| formula | symmetry | theory | remark | formation energy [eV/atom] |
|---|---|---|---|---|
| AlGa3N3P | Cm | DFT-PBEsol | - | -0.49 |
| SnZnCu2SeTe3 | Cm | PET-OMat-S (machine-learned potential) | - | -0.27 |
| Sc2O2Se | P-3m1 | DFT-HSE06 | doubtful: it includes the strain energy of another functional's geometry | -3.14 |
| Ba3Pd3Zn3CdSi2 | Cm | DFT-r2SCAN | - | -0.48 |
| LiPt4Cd3 | I4/mmm | DFT-PBEsol | - | -0.36 |
| Cd2GeO4 | I-42m | RPA@r2SCAN | - | -1.53 |
| Pt3Sn2Pb | R32 | r2SCAN+SOC | - | -0.45 |
| ZnCaBaCs2Se4 | Cm | r2SCAN+D3(BJ) | doubtful: it includes the strain energy of another functional's geometry | -1.63 |
| SnPb2STeSe | Imm2 | DFT-HSE06 | - | -0.44 |
| LaNa2RbI6 | R3 | AM05 | doubtful: it includes the strain energy of another functional's geometry | -1.47 |
| Zr3HfCN3 | Pm-3m | DFT-HSE06 | - | -1.66 |
| Li2SrGeS2Se2 | C2 | DFT-r2SCAN | - | -1.38 |
| HfMnBr6 | R-3 | WC | doubtful: it includes the strain energy of another functional's geometry | -1.35 |
| GaIn5P2Sb4 | Cm | DFT-PBEsol | - | -0.09 |
| Ag5Ir2 | C2/m | DFT-PBEsol | - | 0.35 |
| Ag2LaSrSi2 | P-3m1 | MS-PBEl | - | -0.45 |